Calculated properties

According to SevenNet-0 (machine-learned potential), As₃In₄P [P3m1] has a ΔH_f of -0.22 eV atom⁻¹.
At the PBE level, Al₂C₄Mo₃Ti₃ [P3̄m1] shows a ΔH_f of -0.56 eV atom⁻¹.
At the PBEsol level, CuKO₃Sb [Imm2] shows a ΔH_f of -0.92 eV atom⁻¹.
At the optB86b-vdW level, GeS₃SeSn [P1] (remark: doubtful: it includes the strain energy of another functional's geometry) shows a ΔH_f of -0.38 eV atom⁻¹.